Computed values

- monoclinic Rh3Ir2 (P21/m, #11): r2SCAN avg. Bader vol. (Rh) 13.3 Å3, avg. Bader vol. (Ir) 14.8 Å3
- Rb3K3MgBr8 (R-3m): r2SCAN+rVV10 avg. Bader vol. (Rb) 28.6 Å3, avg. Bader vol. (K) 22.1 Å3, avg. Bader vol. (Mg) 6.2 Å3, avg. Bader vol. (Br) 44.0 Å3
- orthorhombic Ba3Au5 (Cmcm, #63): r2SCAN avg. Bader vol. (Ba) 27.8 Å3, avg. Bader vol. (Au) 31.3 Å3
- orthorhombic Sc3Pt4Zn4 (Immm, #71): r2SCAN avg. Bader vol. (Sc) 11.1 Å3, avg. Bader vol. (Pt) 25.5 Å3, avg. Bader vol. (Zn) 13.7 Å3
- hexagonal Sc5Sn3As (P63/mcm, #193): r2SCAN avg. Bader vol. (Sc) 12.7 Å3, avg. Bader vol. (Sn) 37.3 Å3, avg. Bader vol. (As) 25.3 Å3
- orthorhombic CrPt3Cu2 (Cmmm, #65): r2SCAN avg. Bader vol. (Cr) 9.5 Å3, avg. Bader vol. (Pt) 17.4 Å3, avg. Bader vol. (Cu) 10.3 Å3
- CuMn3Cl8 (C2/m): r2SCAN+U+rVV10 avg. Bader vol. (Cu) 10.6 Å3, avg. Bader vol. (Mn) 11.1 Å3, avg. Bader vol. (Cl) 27.7 Å3
- orthorhombic Ta6NbPt (Amm2, #38): r2SCAN avg. Bader vol. (Ta) 16.9 Å3, avg. Bader vol. (Nb) 15.6 Å3, avg. Bader vol. (Pt) 22.7 Å3
- orthorhombic Si2H6S (Pbcn, #60): r2SCAN+rVV10 avg. Bader vol. (Si) 6.3 Å3, avg. Bader vol. (H) 12.7 Å3, avg. Bader vol. (S) 32.9 Å3
- orthorhombic Cs2Ni2PtSe4 (Fmmm, #69): r2SCAN+rVV10 avg. Bader vol. (Cs) 35.3 Å3, avg. Bader vol. (Ni) 14.4 Å3, avg. Bader vol. (Pt) 23.1 Å3, avg. Bader vol. (Se) 29.0 Å3
- orthorhombic Sc6Ni5Pd (Cmmm, #65): r2SCAN avg. Bader vol. (Sc) 10.9 Å3, avg. Bader vol. (Ni) 20.5 Å3, avg. Bader vol. (Pd) 24.1 Å3
- tetragonal DyNi9In2 (P4/mbm, #127): r2SCAN avg. Bader vol. (Dy) 15.6 Å3, avg. Bader vol. (Ni) 12.5 Å3, avg. Bader vol. (In) 16.1 Å3
- orthorhombic Zn(VO)2(PO4)2 (Fdd2, #43): r2SCAN+U avg. Bader vol. (Zn) 10.6 Å3, avg. Bader vol. (V) 7.1 Å3, avg. Bader vol. (P) 2.7 Å3, avg. Bader vol. (O) 12.7 Å3
- CaMg2Bi2 (P-3m1): r2SCAN+rVV10 avg. Bader vol. (Ca) 15.8 Å3, avg. Bader vol. (Mg) 8.1 Å3, avg. Bader vol. (Bi) 58.3 Å3
- tetragonal Cs3InBr6 (P42/m, #84): r2SCAN+rVV10 avg. Bader vol. (Cs) 37.5 Å3, avg. Bader vol. (In) 15.1 Å3, avg. Bader vol. (Br) 38.8 Å3
- RbK5H6 (C2/m): r2SCAN avg. Bader vol. (Rb) 31.1 Å3, avg. Bader vol. (K) 24.3 Å3, avg. Bader vol. (H) 21.3 Å3